Formula & System & Theory & Gold–ammonia bond length [angstrom] & Au–OH₂ distance [angstrom] \\
\hline
monocation [Au(NH$_3$)(H$_2$O)]⁺ in water solution & linearly coordinated, singlet spin state & B3LYP-D4/C-PCM with no outer waters & 2.040 & 2.092 \\